non-crystalline 34.2Al2O3-65.8GeO2 (mol%) by DFT-r2SCAN (remark: a learned potential made the glass) -> dielectric constant κ (static) 8.33
non-crystalline 77.3SiO2-22.7Y2O3 (mol%) by DFT-r2SCAN (remark: a learned potential made the glass) -> dielectric constant κ (static) 8.43
non-crystalline Sb40Se45Te10S5 by DFT-r2SCAN (remark: a learned potential made the glass) -> dielectric constant κ (static) 31.3
non-crystalline B0.5Si0.5O1.065N0.457 by DFT-r2SCAN (remark: a learned potential made the glass) -> dielectric constant κ (static) 4.33
amorphous Ge35Sb15Te50 by DFT-r2SCAN (remark: a learned potential made the glass) -> dielectric constant κ (static) 35.8
amorphous Ti50La44Hf6 oxide by DFT-r2SCAN (remark: a learned potential made the glass) -> dielectric constant κ (static) 23.6
amorphous Zr62Ti38 oxide by DFT-r2SCAN (remark: a learned potential made the glass) -> dielectric constant κ (static) 25.1
non-crystalline 59.4Al2O3-29.2B2O3-11.3SiO2 (mol%) by DFT-r2SCAN (remark: a learned potential made the glass) -> dielectric constant κ (static) 6.61